First-principles data

According to DFT (r2SCAN), hexagonal Sc<sub>3</sub>Mg<sub>3</sub>CuGe<sub>2</sub> (No. 189) has a Sc 3d orbital occupancy per atom of 2.0, a mean energy of the filled scandium 3d states measured from the Fermi level of -1.89 eV, a Cu 3d orbital occupancy per atom of 9.8, a mean energy of the filled copper 3d states measured from the Fermi level of -3.59 eV, a Ge 4s orbital occupancy per atom of 1.5 and a mean energy of the filled germanium 4s states measured from the Fermi level of -9.01 eV. At the DFT (r2SCAN) level, monoclinic CsPt<sub>2</sub>B<sub>2</sub> (No. 12) shows a Cs 5p orbital occupancy per atom of 6.0, a mean energy of the filled cesium 5p states measured from the Fermi level of -10.48 eV, a Pt 5d orbital occupancy per atom of 8.8, a mean energy of the filled platinum 5d states measured from the Fermi level of -4.36 eV, a B 2p orbital occupancy per atom of 2.6 and a mean energy of the filled boron 2p states measured from the Fermi level of -4.92 eV. At the DFT (r2SCAN) level, monoclinic PtSbAs (No. 14) shows an As 4s orbital occupancy per atom of 1.7, a mean energy of the filled arsenic 4s states measured from the Fermi level of -11.45 eV, an As 4p orbital occupancy per atom of 3.5 and a mean energy of the filled arsenic 4p states measured from the Fermi level of -3.86 eV. At the r2SCAN+rVV10 level, Tl4Sn5Sb8Se24 (C2/m) shows a Tl 6s orbital occupancy per atom of 1.9, a mean energy of the filled thallium 6s states measured from the Fermi level of -4.92 eV, a Tl 6p orbital occupancy per atom of 1.0, a Sn 5s orbital occupancy per atom of 1.3, a mean energy of the filled tin 5s states measured from the Fermi level of -8.29 eV and a Sn 5p orbital occupancy per atom of 2.1. At the DFT (r2SCAN) level, triclinic La<sub>3</sub>RhPd (No. 2) shows a La 5d orbital occupancy per atom of 2.1, a mean energy of the filled lanthanum 5d states measured from the Fermi level of -1.78 eV, a La 4f orbital occupancy per atom of 0.2, a mean energy of the filled lanthanum 4f states measured from the Fermi level of -2.04 eV, a Rh 4d orbital occupancy per atom of 8.3 and a mean energy of the filled rhodium 4d states measured from the Fermi level of -2.68 eV. At the r2SCAN+rVV10 level, trigonal CsScSnI<sub>6</sub> (No. 149) shows an I 5p orbital occupancy per atom of 5.4 and a band center ε_5p − E<sub>VBM</sub> of occupied I states of -1.83 eV. According to DFT (r2SCAN), MgV4GaC2 (P-6m2) has a C 2p orbital occupancy per atom of 3.3 and a mean energy of the filled carbon 2p states measured from the Fermi level of -4.57 eV. At the r2SCAN+rVV10 level, monoclinic TiAsTe<sub>4</sub> (No. 12) shows a Ti 3d orbital occupancy per atom of 2.8, a mean energy of the filled titanium 3d states measured from the Fermi level of -1.93 eV, an As 4s orbital occupancy per atom of 1.9, a mean energy of the filled arsenic 4s states measured from the Fermi level of -10.74 eV, an As 4p orbital occupancy per atom of 3.0 and a mean energy of the filled arsenic 4p states measured from the Fermi level of -4.25 eV. According to DFT (r2SCAN), orthorhombic Ba<sub>4</sub>Sn<sub>3</sub>O<sub>10</sub> (No. 64) has an O 2p orbital occupancy per atom of 5.2 and a band center ε_2p − E<sub>VBM</sub> of occupied O states of -1.46 eV. At the DFT (r2SCAN) level, TbFe6Ga6 (Immm) shows a Ga 4p orbital occupancy per atom of 2.3 and a mean energy of the filled gallium 4p states measured from the Fermi level of -3.49 eV. At the DFT (r2SCAN) level, tetragonal Ni<sub>12</sub>Zn<sub>3</sub>Ga (No. 123) shows a Ni 3d orbital occupancy per atom of 8.9, a mean energy of the filled nickel 3d states measured from the Fermi level of -1.89 eV, a Zn 3d orbital occupancy per atom of 10, a mean energy of the filled zinc 3d states measured from the Fermi level of -7.26 eV, a Ga 4s orbital occupancy per atom of 1.3 and a mean energy of the filled gallium 4s states measured from the Fermi level of -7.56 eV. At the r2SCAN+rVV10 level, triclinic Ga<sub>2</sub>Br<sub>2</sub>Cl (No. 2) shows a Ga 4s orbital occupancy per atom of 1.1, a band center ε_4s − E<sub>VBM</sub> of occupied Ga states of -6.02 eV, a Ga 4p orbital occupancy per atom of 1.6, a Br 4p orbital occupancy per atom of 5.3, a band center ε_4p − E<sub>VBM</sub> of occupied Br states of -2.68 eV and a Cl 3p orbital occupancy per atom of 5.3. At the r2SCAN+rVV10 level, trigonal MnTi<sub>5</sub>S<sub>10</sub> (No. 164) shows a Mn 3d orbital occupancy per atom of 5.5, a mean energy of the filled manganese 3d states measured from the Fermi level of -3.58 eV, a Ti 3d orbital occupancy per atom of 2.7, a mean energy of the filled titanium 3d states measured from the Fermi level of -3.47 eV, a S 3p orbital occupancy per atom of 4.6 and a mean energy of the filled sulfur 3p states measured from the Fermi level of -3.65 eV. At the DFT (r2SCAN) level, orthorhombic NiB (No. 62) shows a Ni 3d orbital occupancy per atom of 8.7, a mean energy of the filled nickel 3d states measured from the Fermi level of -2.91 eV, a B 2p orbital occupancy per atom of 2.7 and a mean energy of the filled boron 2p states measured from the Fermi level of -5.91 eV. According to r2SCAN+rVV10, La6Sb3AsS2 (C2/m) has a La 5d orbital occupancy per atom of 2.0, a La 4f orbital occupancy per atom of 0.2, a mean energy of the filled lanthanum 4f states measured from the Fermi level of -2.02 eV, a Sb 5s orbital occupancy per atom of 1.5, a mean energy of the filled antimony 5s states measured from the Fermi level of -9.02 eV and a Sb 5p orbital occupancy per atom of 3.7. At the r2SCAN+rVV10 level, orthorhombic RbCeZnTe<sub>3</sub> (No. 63) shows a Rb 4p orbital occupancy per atom of 6.0, a band center ε_4p − E<sub>VBM</sub> of occupied Rb states of -11.65 eV, a Ce 5d orbital occupancy per atom of 1.9, a Ce 4f orbital occupancy per atom of 1.3, a band center ε_4f − E<sub>VBM</sub> of occupied Ce states of -0.18 eV and a Zn 3d orbital occupancy per atom of 10. At the DFT (r2SCAN) level, orthorhombic Y<sub>2</sub>GeSi (No. 26) shows a Si 3p orbital occupancy per atom of 2.9 and a mean energy of the filled silicon 3p states measured from the Fermi level of -2.88 eV. According to r2SCAN+rVV10, Cs2BaIn2I6 (C2/m) has a Cs 5p orbital occupancy per atom of 6.0, a band center ε_5p − E<sub>VBM</sub> of occupied Cs states of -8.02 eV, a Ba 5p orbital occupancy per atom of 6.0, a band center ε_5p − E<sub>VBM</sub> of occupied Ba states of -12.88 eV, an In 5s orbital occupancy per atom of 1.7 and a band center ε_5s − E<sub>VBM</sub> of occupied In states of -2.99 eV. At the DFT (r2SCAN) level, rhombohedral Sr<sub>4</sub>CaH<sub>10</sub> (No. 166) shows a H 1s orbital occupancy per atom of 1.7 and a band center ε_1s − E<sub>VBM</sub> of occupied H states of -2.56 eV. According to DFT (r2SCAN), orthorhombic UReB<sub>4</sub> (No. 55) has a B 2p orbital occupancy per atom of 2.4 and a mean energy of the filled boron 2p states measured from the Fermi level of -5.04 eV. At the DFT (r2SCAN) level, tetragonal La<sub>2</sub>Pd<sub>4</sub>Zn<sub>3</sub>Ga (No. 115) shows a La 5d orbital occupancy per atom of 2.2, a mean energy of the filled lanthanum 5d states measured from the Fermi level of -2.48 eV, a La 4f orbital occupancy per atom of 0.2, a mean energy of the filled lanthanum 4f states measured from the Fermi level of -1.90 eV, a Pd 4d orbital occupancy per atom of 9.4 and a mean energy of the filled palladium 4d states measured from the Fermi level of -3.30 eV. At the DFT (r2SCAN) level, monoclinic Zr<sub>2</sub>CoIrBi<sub>2</sub> (No. 6) shows a Zr 4d orbital occupancy per atom of 3.1, a band center ε_4d − E<sub>VBM</sub> of occupied Zr states of -2.03 eV, a Co 3d orbital occupancy per atom of 8.1, a band center ε_3d − E<sub>VBM</sub> of occupied Co states of -1.20 eV, an Ir 5d orbital occupancy per atom of 8.1 and a band center ε_5d − E<sub>VBM</sub> of occupied Ir states of -2.69 eV. At the r2SCAN+rVV10 level, KPbInCl4 (I4mm) shows a K 3p orbital occupancy per atom of 6.0, a band center ε_3p − E<sub>VBM</sub> of occupied K states of -12.78 eV, a Pb 6s orbital occupancy per atom of 1.9, a band center ε_6s − E<sub>VBM</sub> of occupied Pb states of -6.30 eV, a Pb 6p orbital occupancy per atom of 1.3 and an In 5s orbital occupancy per atom of 1.9. At the r2SCAN+U level, trigonal KCoRhF<sub>6</sub> (No. 149) shows a F 2p orbital occupancy per atom of 5.6 and a band center ε_2p − E<sub>VBM</sub> of occupied F states of -4.32 eV. According to r2SCAN+rVV10, monoclinic Sb<sub>2</sub>AsP (No. 6) has an As 4p orbital occupancy per atom of 3.5, a mean energy of the filled arsenic 4p states measured from the Fermi level of -3.89 eV, a P 3p orbital occupancy per atom of 3.6 and a mean energy of the filled phosphorus 3p states measured from the Fermi level of -3.88 eV. According to DFT (r2SCAN), hexagonal Sn<sub>2</sub>Mo<sub>15</sub>S<sub>19</sub> (No. 176) has a Sn 5s orbital occupancy per atom of 1.9, a mean energy of the filled tin 5s states measured from the Fermi level of -6.26 eV, a Sn 5p orbital occupancy per atom of 1.5, a Mo 4d orbital occupancy per atom of 5.1, a mean energy of the filled molybdenum 4d states measured from the Fermi level of -2.57 eV and a S 3p orbital occupancy per atom of 4.5. According to DFT (r2SCAN), tetragonal Y<sub>2</sub>Ir<sub>4</sub>SnGe<sub>3</sub> (No. 115) has an Y 4d orbital occupancy per atom of 1.9, a mean energy of the filled yttrium 4d states measured from the Fermi level of -2.78 eV, an Ir 5d orbital occupancy per atom of 8.1, a mean energy of the filled iridium 5d states measured from the Fermi level of -3.03 eV, a Sn 5s orbital occupancy per atom of 1.3 and a mean energy of the filled tin 5s states measured from the Fermi level of -8.51 eV. At the DFT (r2SCAN) level, Pt4Zn5Ga2 (P2/m) shows a Pt 5d orbital occupancy per atom of 9.2, a mean energy of the filled platinum 5d states measured from the Fermi level of -3.90 eV, a Zn 3d orbital occupancy per atom of 10, a mean energy of the filled zinc 3d states measured from the Fermi level of -7.64 eV, a Ga 4s orbital occupancy per atom of 1.2 and a mean energy of the filled gallium 4s states measured from the Fermi level of -7.10 eV. At the DFT (r2SCAN) level, Y11Co4Al9 (Cmmm) shows an Y 4d orbital occupancy per atom of 2.2, a mean energy of the filled yttrium 4d states measured from the Fermi level of -1.86 eV, a Co 3d orbital occupancy per atom of 7.9, a mean energy of the filled cobalt 3d states measured from the Fermi level of -1.66 eV, an Al 3p orbital occupancy per atom of 2.3 and a mean energy of the filled aluminum 3p states measured from the Fermi level of -2.03 eV. At the DFT (r2SCAN) level, La2Pt3Au4 (Fmmm) shows a La 5d orbital occupancy per atom of 2.2, a mean energy of the filled lanthanum 5d states measured from the Fermi level of -3.45 eV, a La 4f orbital occupancy per atom of 0.2, a mean energy of the filled lanthanum 4f states measured from the Fermi level of -2.79 eV, a Pt 5d orbital occupancy per atom of 9.0 and a mean energy of the filled platinum 5d states measured from the Fermi level of -3.27 eV. According to DFT (r2SCAN), SrMg6Ag2 (P4/mmm) has an Ag 4d orbital occupancy per atom of 9.9 and a mean energy of the filled silver 4d states measured from the Fermi level of -5.13 eV. According to DFT (r2SCAN), orthorhombic SrBiGaO<sub>4</sub> (No. 63) has a Ga 4p orbital occupancy per atom of 0.8, a band center ε_4p − E<sub>VBM</sub> of occupied Ga states of -3.52 eV, an O 2p orbital occupancy per atom of 5.1 and a band center ε_2p − E<sub>VBM</sub> of occupied O states of -2.49 eV.